Simulation summary

Crystal & Symmetry & System & Theory & Remark & Result \\
\hline
monoclinic hafnium dioxide & - & substitutional Ca impurity at the Hf site neighboring interstitial H, total magnetization (μB): 1 for q = -2, 0 for q = -3, metastable minimum for q = -2 & HISS & one charge is never the lowest (negative U); the pair isn't bound at some charges; the host also self-traps holes; such values missed their lab check & emission FWHM at 0 K for hole capture in charge state -3 0.57 eV \\
indium(III) phosphide & - & substitutional Pt impurity at the In site, total magnetic moment 3 μB for q = 0 and 2 μB for q = -1 & HISS & the spin is unsure; such values missed their lab check & photoluminescence linewidth at 0 K for recombination of a conduction-band electron with the defect in charge state 0 0.11 eV; emission FWHM at 0 K for hole capture in charge state -1 0.14 eV \\
rhombohedral lanthanum aluminum oxide & - & substitutional Ti impurity at the Al site, total magnetic moment 0 μB for q = +1 and 1 μB for q = 0 & HISS & such values missed their lab check & photoluminescence linewidth at 0 K for recombination of a conduction-band electron with the defect in charge state +1 0.58 eV; emission FWHM at 0 K for hole capture in charge state 0 0.58 eV \\
bixbyite In2O3 & Ia-3 & Ga on In's site next to a vacancy of In, on the In site with 6 O neighbours at a mean 2.19 Å and the In site with 6 O neighbours at a mean 2.19 Å, net spin 3 μB at charge +2 and 2 μB at charge +1 & HISS & the same atoms are lower as another defect; such values missed their lab check & photoluminescence linewidth at 0 K for recombination of a conduction-band electron with the defect in charge state +2 0.50 eV \\
HfZrO4 & Pc & Rh on Hf's site, net spin 1 μB at charge 0 and 0 μB at charge -1 & r2SCAN & such values missed their lab check & photoluminescence linewidth at 0 K for recombination of a conduction-band electron with the defect in charge state 0 0.51 eV \\
monoclinic ZrO2 & P21/c & Au on Zr's site, net spin 0 μB at charge -1 and 1 μB at charge -2 & HSE06 & the host also self-traps holes; such values missed their lab check & emission FWHM at 0 K for hole capture in charge state -2 0.59 eV \\
zinc-blende GeSi & - & substitutional Ir impurity at the Si site, chemically ordered alloy, total spin moment of 0 μ_B in the +1 charge state and 1 μ_B in the 0 charge state & DD-r²SCAN & such values missed their lab check & photoluminescence linewidth at 0 K for recombination of a conduction-band electron with the defect in charge state +1 0.09 eV; emission FWHM at 0 K for hole capture in charge state 0 0.09 eV \\
β-Ga2O3 & C2/m & Li on Ga's site next to a vacancy of O, on the O site with 3 Ga neighbours at a mean 1.91 Å and the Ga site with 6 O neighbours at a mean 2.00 Å, net spin 1 μB at charge -1 and 0 μB at charge -2, in a metastable form at charge -2 & HSE06 & one charge is never the lowest (negative U); the host also self-traps holes; such values missed their lab check & emission FWHM at 0 K for hole capture in charge state -2 0.52 eV \\
cubic BAs & F-43m & Cr on B's site, net spin 2 μB at charge +1 and 3 μB at charge 0 & HISS & may be a broken-symmetry spin state; such values missed their lab check & photoluminescence linewidth at 0 K for recombination of a conduction-band electron with the defect in charge state +1 0.12 eV \\
cubic boron nitride & - & B-on-N antisite defect, total magnetic moment 0 μB for q = +2 and 1 μB for q = +1 & r2SCAN & the spin is unsure; one charge would lose its carrier to a band; such values missed their lab check & photoluminescence linewidth at 0 K for recombination of a conduction-band electron with the defect in charge state +2 0.52 eV \\
β-silicon nitride & - & substitutional C impurity at the Si site neighboring a substitutional Hf impurity at the Si site, total magnetization (μB): 1 for q = +1, 0 for q = 0, metastable minimum for q = 0 & HSE06 & such values missed their lab check & photoluminescence linewidth at 0 K for recombination of a conduction-band electron with the defect in charge state +1 0.57 eV \\
zinc(II) oxide & - & substitutional Ag impurity at the Zn site neighboring a Zn vacancy defect, total magnetic moment 1 μB for q = -2 and 0 μB for q = -3 & r2SCAN & the pair isn't bound at some charges; one charge would lose its carrier to a band; such values missed their lab check & emission FWHM at 0 K for hole capture in charge state -3 0.31 eV \\
gallium(III) nitride & - & substitutional Li impurity at the Ga site neighboring a substitutional Sc impurity at the Ga site, total magnetic moment 1 μB for q = -1 and 0 μB for q = -2 & DD-r²SCAN & such values missed their lab check & photoluminescence linewidth at 0 K for recombination of a conduction-band electron with the defect in charge state -1 0.47 eV; emission FWHM at 0 K for hole capture in charge state -2 0.35 eV \\
α-aluminium oxide & - & substitutional Ge impurity at the Al site neighboring an O vacancy defect, total magnetic moment 0 μB for q = +1 and 1 μB for q = 0 & HSE06 & such values missed their lab check & photoluminescence linewidth at 0 K for recombination of a conduction-band electron with the defect in charge state +1 0.75 eV; emission FWHM at 0 K for hole capture in charge state 0 0.72 eV \\
zircon-type ZrSiO$_{4}$ & - & substitutional N impurity at the O site, total magnetization (μB): 2 for q = +3, 1 for q = +2, metastable minimum for q = +2 & r2SCAN & one charge is never the lowest (negative U); the same atoms are lower as another defect; such values missed their lab check & photoluminescence linewidth at 0 K for recombination of a conduction-band electron with the defect in charge state +3 0.61 eV \\
fluorite calcium fluoride & - & substitutional La impurity at the Ca site, total magnetization (μB): 1 for q = 0, 0 for q = -1, metastable minimum for q = 0 & r2SCAN & such values missed their lab check & emission FWHM at 0 K for hole capture in charge state -1 0.56 eV \\